Computed values

compound  space group  method  G_Hill [GPa]  isotropic Young's modulus in the Voigt–Reuss–Hill (VRH) scheme [GPa]  elastic stiffness constant C11 [GPa]  elastic stiffness constant C12 [GPa]  elastic stiffness constant C13 [GPa]  elastic stiffness constant C33 [GPa]
KIrO2  P-3m1  SevenNet-0 (machine-learned potential)  24.98  68.40  169.4  86.48  36.63  140.8